Simulation summary

## dication [Pt(C$_2$H$_3$N$_3$)(H$_2$O)$_3$]²⁺ in water, square planar, singlet, ligand bound by 1 ring N, protonated at ring N; ligand, in any protonation state: 1,2,4-triazole
ωB97M-V/SMD//B3LYP-D4 with no outer waters results
Pt charge in Knizia's intrinsic atomic orbital scheme: 0.93 e
intrinsic atomic orbital charge on the 1,2,4-triazole ligand: 0.39 e
mean IAO fragment charge per aquo ligand: 0.23 e
q$_{IAO}$(most positive H): 0.459 e

## aqueous [Pt(SO4)(H2O)3], square planar, singlet, ligand bound by 1 sulfuryl O; ligand, in any protonation state: sulfate
ωB97M-V/SMD//B3LYP-D4 with no outer waters results
Pt charge in Knizia's intrinsic atomic orbital scheme: 0.93 e
sum of IAO partial charges over the atoms of the SO$_4$ ligand: -1.53 e
mean IAO fragment charge per aquo ligand: 0.20 e
q$_{IAO}$(most positive H): 0.455 e